Calculated properties

When In2Ga2S3Se (space group R3m) is calculated with BEEF-vdW, the heat of formation is -0.60 eV per atom.
We ran hybrid DFT (HSE06) on In3Al5P6Bi2 (space group R3m, No. 160) (remark: doubtful: it includes the strain energy of another functional's geometry) and found that its heat of formation is -0.33 eV per atom.
We ran SevenNet-0 (machine-learned potential) on Ag3Pd2Mg3 (space group P-62m, No. 189) and found that its heat of formation is -0.41 eV per atom.
We ran DFT (LDA) on K2HfNbO6 (space group Fm-3m) and found that its heat of formation is -2.89 eV per atom.
When Ta2InAl (space group I-4m2) is calculated with DFT (r2SCAN), the heat of formation is 0.03 eV per atom.
When ordered Sn2Se2.5S0.5 (space group P2/m, No. 10) is calculated with rVV10, the heat of formation is -0.40 eV per atom.
When SnOsZr (space group P-62m, No. 189) is calculated with BEEF-vdW, the heat of formation is -0.21 eV per atom.
When ScBr2I (space group C2/m, No. 12) is calculated with DFT (r2SCAN) (remark: doubtful: it includes the strain energy of another functional's geometry), the heat of formation is -1.58 eV per atom.
We ran DFT (LDA) on AlGa3SbAs3 (space group Amm2, No. 38) and found that its heat of formation is -0.25 eV per atom.
When IrTaSi2 (space group Pmc2_1, No. 26) is calculated with DFT (r2SCAN), the heat of formation is -0.30 eV per atom.
We ran DFT (r2SCAN) on Mo6RuCu (space group Pm-3) (remark: doubtful: it includes the strain energy of another functional's geometry) and found that its heat of formation is 0.12 eV per atom.
We ran optB86b-vdW on BiSb3Se4Te2 (space group Cm, No. 8) (remark: doubtful: it includes the strain energy of another functional's geometry) and found that its heat of formation is -0.25 eV per atom.
We ran PET-OMat-S (machine-learned potential) on Hf8Fe3Ni (space group P422) and found that its heat of formation is -0.22 eV per atom.
When Sn2Sc2Y2N (space group I4/mmm, No. 139) is calculated with DFT (LDA), the heat of formation is -1.33 eV per atom.
We ran DFT-PBEsol on Cu2In2SO3 (space group Cm) and found that its heat of formation is -0.90 eV per atom.
We ran SevenNet-l3i5 (machine-learned potential) on CuPt2Mo (space group P4/mmm, No. 123) and found that its heat of formation is -0.30 eV per atom.